{"compound": "Ba2AgO2I", "space_group": "R-3m, #166", "method": "PET-OMAD-S (machine-learned potential)", "atomic volume [Å3/atom]": 28}
{"compound": "NbPtAl2", "space_group": "P4/mmm", "method": "optB88-vdW", "atomic volume [Å3/atom]": 16}
{"compound": "WIrTiAl", "space_group": "F-43m, #216", "method": "r2SCAN", "atomic volume [Å3/atom]": 15}
{"compound": "NiSnSb", "space_group": "F-43m", "method": "BLYP", "atomic volume [Å3/atom]": 23}